[transition-state theory with Eckart tunneling on PBE0-D3(BJ)//ωB97X-D3(BJ)] the gas-phase ligand exchange MoCl4 + SiH3N(CH3)2 → Mo(N(CH3)2)Cl3 + SiH3Cl (remark: not checked against measurements; overstated, as the saddle lies below the reactants): log₁₀ of the rate coefficient in cm³ molecule⁻¹ s⁻¹ at 100 °C in the high-pressure limit = -14.6, log₁₀ of the rate coefficient in cm³ molecule⁻¹ s⁻¹ at 200 °C in the high-pressure limit = -14.8, log₁₀ of the rate coefficient in cm³ molecule⁻¹ s⁻¹ at 300 °C in the high-pressure limit = -14.9, log₁₀ of the rate coefficient in cm³ molecule⁻¹ s⁻¹ at 400 °C in the high-pressure limit = -15.0
[r2SCAN ΔSCF] ZB GaAs, O–B complex (O_{As}–B_{Ga}), charge -1, atom: O with 1 B at 1.31 Å and 1 Ga at 1.97 Å, part of the defect (remark: such values missed their lab check; one k-point can split like atoms by about 0.3 eV): O 1s core-level binding energy shift relative to substitutional O on the As site in charge state +1 = -0.18 eV, O 1s initial-state CLS vs. O_As (q = +1) = -0.96 eV, final-state screening term in ΔEB(O 1s) relative to O_As(q = +1) = 0.78 eV
[RPBE] fcc Cu(111) / 4 atomic planes of bcc Ta(110) / hcp Ru(0001) junction, listed from the bottom up, matched at 25:18:22 surface cells, strained by up to 1.4%, each crystal's close-packed rows turned from the last one's by 10° then 5° (remark: the same calculation in r2SCAN missed its lab check; an idealized interface): work of adhesion (between the lower Cu and the Ta) = 2.79 J/m², thermodynamic work of adhesion, Ta/upper Ru interface = 4.57 J/m2
[r2SCAN on r2SCAN+rVV10 geometries] amorphous Si44N62H26 (a model of SiN:H at 20 at.% H concentration), reaction Si-H + H2O → Si-OH + H2 of one molecule with one Si-H bond, lowest found in a search over such bonds (remark: the same calculation in r2SCAN+rVV10 missed its lab check on reaction energies; the glass is a bond-switching model): energy of reaction (referenced to the free gas and pristine glass, with the byproduct desorbed to the gas phase, negative when favorable) = -1.35 eV
[ωB97M-V//ωB97X-D3(BJ)] the gas-phase abstraction Si(CH3)3(N(CH3)2) + CH3 → Si(CH2)(CH3)2(N(CH3)2) + CH4 (remark: this method missed its lab check on activation energies): doublet TS enthalpy relative to isolated reactants (T = 298 K) = 50.2 kJ mol⁻¹
[ωB97M-V//ωB97X-D3(BJ)] gas-phase dissociative ionization e⁻ + SnMe2(SiH3) → SnMe(SiH3) + CH3⁺ + 2 e⁻ (remark: not checked against measurements): thermodynamic energy threshold E_thr at 0 K = 11.55 eV
[PBEsol on HSE06 geometries] zinc-blende Si0.5Ge0.5, O–H complex (O_{i}–H_{i}), an ordered alloy, charge 0, spin 1/2, about Cs symmetry, nucleus: Si with 4 Ge at 2.40 Å, 6.0 Å from the atom with the most spin, mean of 2 alike (remark: this charge is never the stable one): local spin population from Voronoi analysis = 0.017 electrons
[HISS] an O vacancy near the interface of Al2O3 on GaN(0001), 1.7 Å into the amorphous Al2O3 from interface 2, the N face, (000-1), of GaN against Al2O3, at a site bonded to 3 Al (remark: one site in one model; the defect moves or rebonds away from this site; a lower structure may be missing; the same calculation in HSE06 missed its lab check): E(+2/0) − EV, with EV of GaN = 2.66 eV
[HSE06 (relaxed in HSE06)] Cl on O's site in amorphous In-Ga-Zn oxide (In:Ga:Zn = 1:3:6), mean over sites, Fermi level at the conduction band minimum, against ½Cl2 and ½O2 (remark: a learned potential made the glass; not checked against measurements): defect formation energy E^f[X^q] for q = +1 = 1.89 eV
[r2SCAN] Cl on O's site in amorphous In-Ga-Zn oxide (In:Ga:Zn = 3:1:1) (remark: a learned potential made the glass; not checked against measurements; some sites trap no further electrons; some of its traps are shallow in r2SCAN, and may ionise in a larger cell): standard deviation of the ε(+1/-1) transition level across defect sites = 0.35 eV
[PBEsol on rescaled r2SCAN geometries] Os (P63/mmc), free-standing 3.09 nm thick (10-10) film, 26 atomic layers, both faces Os-terminated and cut 0.79 Å above the next layer (remark: functionals differ widely on its moments): density of states at the Fermi level = 0.718 states/(eV atom)
[rev-vdW-DF2] elementary step CH2CH* + * → C2H2* + H* on tetragonal MoSi2(112) with Si termination (remark: this method missed its lab check; the surface itself rearranges): reaction barrier measured from the adsorbed reactant = 1.45 eV